| crystal | space group | case | functional | isotropic ¹⁷O hyperfine coupling a [MHz] | axial ¹⁷O hyperfine coupling b (A∥ = a + 2b) [MHz] | quadrupole coupling eQVzz/h of ¹⁷O [MHz] | field-gradient asymmetry η | net spin on the atom (in its Voronoi cell) [electrons] | net s spin on the atom (in its PAW sphere) [electrons] |
|---|---|---|---|---|---|---|---|---|---|
| alpha-quartz SiO2 | P3221 | Sb on Si's site, charge 0, spin 1/2, about C1 symmetry, nucleus: O with 1 Si at 1.61 Å and 1 Sb at 1.91 Å, 1.91 Å from the atom with the most spin | DFT-HSE06 | -40.8 | -3.77 | -6.77 | 0.31 | 0.022 | 0.005 |